First-principles data

GFN1-xTB (tight binding) predicts that ordered Si0.5Ge0.5 (R3m, rhombohedral) has a theoretical band gap Eg of 0.24 eV. In experiments on Si0.5Ge0.5 (alloy, amorphous), the optical gap is 1.43 eV (film, hydrogenated a-Si,Ge:H, about 50 at.% Ge, magnetron sputtered, Tauc plot).
GGA-PBE predicts that TaNbVN3 (Pm) (+1.2% biaxial strain in the (100) plane) has an average DOS within approximately ±0.4 eV of the Fermi level of 0.142 states/eV per atom, an E_strain of 6.300 meV atom⁻¹ and a ⟨σ∥⟩ (tension positive) of 8.383 GPa.